First-principles data

Calculations on Pb_As (site 1 of 2) in As2LaO8Sr (I-4, no. 82) (1 out of 4) with DFT (r2SCAN) yield a density of states within about 0.4 eV of the Fermi energy of 0.827 states/eV per atom. With SCAN, we obtain for the (0 1 0) Al4As3InSb2 surface (Imm2, no. 44) (8.4 Å thin film) an ionization potential (IP) of 5.1 eV. With DFT-PBEsol, we obtain for the (0 0 1) Co5FeMn6 surface (Immm, no. 71) (5.9 Å thin film) a density of states within about 0.2 eV of the Fermi energy of 1.226 states/eV per atom, a spin polarisation near the Fermi level of 28.93 % and a highest spin moment of any atom of 2.991 μ_B. Calculations on Mo3Nb4V2 (P-3m1, no. 164) with vdW-DF-cx yield a density of states within about 0.2 eV of the Fermi energy of 1.026 states/eV per atom. Calculations on the (1 1 0) HfSc4Y surface (Amm2, no. 38) (8.3 Å thin film) with DFT-PBEsol yield an E_surf of 1.5 J/m². Calculations on AsCrTe (Pca2_1, no. 29) with DFT-PBEsol yield a volume of 21 Å³/atom. With r2SCAN+D3(BJ)-ATM, we obtain for a neutral Te-on-S antisite (site 6 of 7) in Ti2Mo2S7Te (P3m1) (36-atom cell, from the pure elements) (remark: doubtful: it includes the strain energy of another functional's geometry) a formation energy of 1.2 eV. Calculations on the (0 0 1) NiSiZr surface (I4/mmm, no. 139) (12.9 Å thin film) with DFT-PBEsol yield a WF of 3.0 eV. With DFT (r2SCAN), we obtain for As substituting for In in InBi (P4/nmm) (1 in 16) (remark: doubtful: it relaxed to a cell whose proportions differ from the given one's by over 8%) a density of states within about 0.4 eV of the Fermi energy of 0.303 states/eV per atom. Calculations on the (0001) BaPb3 surface (R-3m, no. 166) (14.3 Å thin film) with hybrid DFT (HSE06) (remark: doubtful: it includes the strain energy of another functional's geometry) yield an E_surf of 0.4 J/m². With rSCAN, we obtain for post-perovskite calcium iridate a density of states within about 0.4 eV of the Fermi energy of 0.523 states/eV per atom. With DFT-PBEsol, we obtain for V_Ge× in GeIn2SnTe4 (P2/m, no. 10) (simulation box of 32 atoms) a density of states within about 0.4 eV of the Fermi energy of 0.408 states/eV per atom.